First-principles data

monoclinic Sc4Mg3Si2 (P2/m), (001)-oriented surface
functional: r²SCAN
E_vac − EF: 3.5 eV

hexagonal BaPdAs (P6_3/mmc), (11-24)-oriented surface
functional: r²SCAN
E_vac − EF: 3.3 eV

orthorhombic RuB2, (110)-oriented surface
functional: r²SCAN
E_vac − EF: 5.3 eV

trigonal Ti9C4O2 (P-3c1), (10-12)-oriented surface
functional: r²SCAN
E_vac − EF: 3.2 eV

monoclinic TiRe2FeAl2 (C2/m), (010)-oriented surface
functional: r²SCAN
E_vac − EF: 4.5 eV

monoclinic CaHf2ZrN4 (P2_1/m), (001)-oriented surface
functional: r²SCAN
E_vac − EF: 1.4 eV

tetragonal HfZr2Ni2 (P4/mbm), (110)-oriented surface, non-spin-polarized
functional: r²SCAN
E_vac − EF: 3.8 eV

trigonal Pt2Al3 (P-3m1), (0001)-oriented surface
functional: r²SCAN
E_vac − EF: 4.3 eV